{"formula": "hydroxylated monoclinic HfO2(-111), with 2.3 terminal OH and 2.3 bridging OH per nm²", "case": "surface O atom (bonded to 3 Hf, and to Si of the adsorbate; 0.9 Å below the adsorbate-free surface's top heavy atom) beside intact adsorbed SiPh(OMe)3, coverage 0.76 per nm²", "xc": "r2SCAN on r2SCAN+rVV10 geometries", "ground-state q_Bader(O) [e]": -1.43, "Bader atomic charge q(O) in the core-hole final state, hole charge counted [e]": -0.87}
{"formula": "hydroxylated α-Al2O3(0001) (15.3 bridging OH/nm²)", "case": "surface O atom (bonded to H and 2 Al, and to Ga of the adsorbate; donating 2 H bonds to O; 0.1 Å above the adsorbate-free surface's top heavy atom) beside the adsorbed product of the step O-H* + GaMe3 → O-GaMe2* + CH4, surface coverage 0.73 nm⁻²", "xc": "r2SCAN on r2SCAN+rVV10 geometries", "remark": "the product may have lower forms", "ground-state q_Bader(O) [e]": -1.49, "Bader atomic charge q(O) in the core-hole final state, hole charge counted [e]": -0.92}
{"formula": "alpha-quartz SiO2", "case": "Zr atom occupying a Si lattice site next to a P atom occupying a Si lattice site, charge +1, atom: O with 1 P at 1.51 Å and 1 Zr at 2.03 Å, 1.5 Å from the defect", "xc": "r2SCAN meta-GGA", "O Bader charge q (ground state) [e]": -1.46, "change in O Bader charge relative to the perfect crystal [e]": 0.16}
{"formula": "wurtzite ZnO", "sg": "P63mc", "case": "Mg on Zn's site next to Na on Zn's site, charge -1", "xc": "r2SCAN meta-GGA", "net atomic charge from Bader analysis for one O atom 1.3 Å from the center of the defect [e]": -1.39, "net atomic charge from Bader analysis for one O atom 2.1 Å from the center of the defect [e]": -1.36, "average partial charge from Bader analysis of 2 oxygen atoms 2.7 Å away from the defect center [e]": -1.29, "average partial charge from Bader analysis of 2 zinc atoms 2.8 Å away from the defect center [e]": 1.26, "average partial charge from Bader analysis of 2 oxygen atoms 3.1 Å away from the defect center [e]": -1.35, "net atomic charge from Bader analysis for one O atom 3.6 Å from the center of the defect [e]": -1.29}
{"formula": "hydroxylated monoclinic ZrO2(-111), with 4.5 bridging OH per nm²", "case": "surface O atom (bonded to 3 Zr, and to Zr of the adsorbate; 0.9 Å below the adsorbate-free surface's top heavy atom) beside the adsorbed product of the step O-H* + Zr(NEtMe)4 → O-Zr(NEtMe)3* + HNEtMe, coverage 0.75 per nm²", "xc": "r2SCAN on r2SCAN+rVV10 geometries", "remark": "the product may have lower forms", "ground-state q_Bader(O) [e]": -1.37, "Bader atomic charge q(O) in the core-hole final state, hole charge counted [e]": -0.85}
{"formula": "amorphous InGaZnO4 with a surface OH density of 6.9 nm⁻²", "case": "surface O atom (bonded to H, and to C of the adsorbate; donating an H bond to O; 1.2 Å above the adsorbate-free surface's top heavy atom) beside reacted CO2 (turned into CHO3 (with OH from the slab, on In and Zn)), surface coverage 0.86 nm⁻²", "xc": "r2SCAN on r2SCAN+rVV10 geometries", "remark": "one small patch, and a learned potential made the glass; the surface is metastable, as it has a lower form; other products may be lower", "ground-state q_Bader(O) [e]": -1.25, "Bader atomic charge q(O) in the core-hole final state, hole charge counted [e]": -0.73}
{"formula": "V", "sg": "Im-3m", "case": "O–vacancy complex, O at a site neighboring 5 V", "xc": "r2SCAN meta-GGA", "remark": "run without spin, though r2SCAN would give the crystal moments", "net Bader charge of oxygen [e]": -1.32, "QTAIM atomic basin volume of O [Å^3]": 9.3}